{"compound": "Ga3InP2Sb2", "space_group": "R3m", "method": "PBEsol", "elastic constant C44 [GPa]": 26.26, "Hill-averaged Poisson ratio": 0.269, "HV (empirical estimate) [GPa]": 4.826, "longitudinal sound velocity vl (polycrystalline) [km/s]": 4.445, "S-wave velocity of the polycrystalline material [km/s]": 2.499, "ΘD (elastic) [K]": 281.1}
{"compound": "bismuth tungstate", "space_group": "Aea2", "system": "at 8 GPa", "method": "HSE06", "calculated band-gap energy [eV]": 2.8}
{"compound": "Al3ScO6", "space_group": "P-6m2", "method": "SevenNet-l3i5 (machine-learned potential)", "enthalpy of formation [eV per atom]": -2.9}
{"compound": "Ni4PdPt", "space_group": "F-43m", "system": "on the lattice of MnPdNi4", "method": "PBEsol", "lowest ω_opt(Γ) (< 0 if imaginary) [cm⁻¹]": 33.95}
{"compound": "ZnCoLa", "space_group": "P-6m2", "method": "LAK", "remark": "doubtful: a missing or small moment may come from starting with too little spin, or none", "volume [Å³ per atom]": 22}
{"compound": "CoIn4", "space_group": "Ccce", "system": "on the lattice of CoSn4", "method": "PBEsol", "remark": "doubtful", "spin polarization around the Fermi energy [%]": -3.42, "maximum atom-resolved spin moment [Bohr magnetons]": 0.084}
{"compound": "Mo2RhAl9", "space_group": "P312", "method": "HSE06", "enthalpy of formation [eV per atom]": -0.3}
{"compound": "HfLaAs2", "space_group": "R-3m", "method": "MACE-MPA-0 (machine-learned potential)", "remark": "without LO-TO splitting", "top zone-centre optical mode [cm⁻¹]": 194}
{"compound": "gold", "space_group": "R-3m", "method": "HSE06", "electronic DOS in a window of about ±0.2 eV centered on the Fermi energy [states/eV per atom]": 0.252, "⟨vF⟩ [10⁵ m/s]": 14.88}
{"compound": "TiNbVW", "space_group": "F-43m", "method": "OFR2", "electronic DOS in a window of about ±0.2 eV centered on the Fermi energy [states/eV per atom]": 1.666, "⟨vF⟩ [10⁵ m/s]": 3.762}
{"compound": "CdBe7S5Se3", "space_group": "P3m1", "method": "r2SCAN", "theoretical density [g/cc]": 3.569, "mean distance to the closest neighbouring atom [Å]": 2.161, "length of lattice vector a [Å]": 3.590, "c-axis lattice parameter [Å]": 23.87, "average distance from the Be site to its 4 nearest neighbors [Å]": 2.183}
{"compound": "Ba2Mg3O5", "space_group": "Immm", "method": "PBEsol", "direction-averaged hole mass mh (harmonic mean) [mₑ]": 0.825, "G_Hill [GPa]": 59.07, "Young's modulus (Voigt–Reuss–Hill average) [GPa]": 149.3, "highest Γ-point phonon frequency of the simulation cell [cm⁻¹]": 542.3, "Hill-averaged Poisson ratio": 0.264, "longitudinal sound velocity vl (polycrystalline) [km/s]": 6.045}
{"compound": "Cu8Co", "space_group": "I4/mmm", "method": "PBEsol", "enthalpy of formation [eV per atom]": 0.1}
{"compound": "La2PTe", "space_group": "R-3m", "system": "on the lattice of La2AsTe", "method": "r2SCAN", "in-plane ρ0 × λ (⊥ c) [10⁻¹⁶ Ω m²]": 21.09, "ρ0λ along c [10⁻¹⁶ Ω m²]": 36.44}
{"compound": "YScC", "space_group": "P2/m", "system": "+2.4% uniaxial strain along [010], other dimensions held", "method": "HSE06", "calculated band-gap energy [eV]": 0.0}
{"compound": "IrTaZrSi2", "space_group": "F222", "method": "r2SCAN", "electronic DOS in a window of about ±0.4 eV centered on the Fermi energy [states/eV per atom]": 0.809, "highest Γ-point phonon frequency of the simulation cell [cm⁻¹]": 540.4}